With PBEsol, we obtain for NaGaSe<sub>2</sub> [I4/mcm, No. 140] a hole mass (harmonic mean over directions) of 0.587 m_e, a shear modulus (Hill average) of 14.89 GPa, a Young's modulus (Hill average) of 38.54 GPa, an elastic constant C11 of 40.94 GPa, an elastic constant C12 of 29.86 GPa and an elastic constant C13 of 10.79 GPa.

With PBEsol, we obtain for Mg<sub>4</sub>GeSe<sub>5</sub> [I4/m, No. 87] a hole mass (harmonic mean over directions) of 0.217 m_e, a shear modulus (Hill average) of 41.95 GPa, a Young's modulus (Hill average) of 103.6 GPa, a highest zone-centre vibration of the computed cell of 235.6 cm⁻¹, a Poisson's ratio (Hill average) of 0.234 and a longitudinal speed of sound in a polycrystal of 5.157 km/s.

Calculations on RbMgRhH<sub>6</sub> [F-43m, No. 216] with mBEEF (remark: doubtful) yield a hole mass (harmonic mean over directions) of 4.522 m_e.

With EV93, we obtain for Li<sub>2</sub>Ga<sub>2</sub>Se<sub>3</sub>Te [C2, No. 5] a hole mass (harmonic mean over directions) of 0.521 m_e.

Calculations on Li2Al2SeS3 [C2] with optB88-vdW+U (remark: doubtful) yield a hole mass (harmonic mean over directions) of 0.749 m_e.

With LDA, we obtain for Cd<sub>3</sub>Zn<sub>3</sub>S<sub>5</sub>Se [P3m1, No. 156] a hole mass (harmonic mean over directions) of 0.292 m_e.

With HSE06, we obtain for LiAgHgSiSe<sub>3</sub>Te [P1, No. 1] a hole mass (harmonic mean over directions) of 0.816 m_e and an energy of mixing from Ag2HgSiSe3Te and Li2HgSiSe3Te in the Cm structure of -2.147 meV/atom.

Calculations on SnSiO<sub>4</sub> [P2/c, No. 13] with LDA (remark: doubtful) yield a hole mass (harmonic mean over directions) of 2.000 m_e.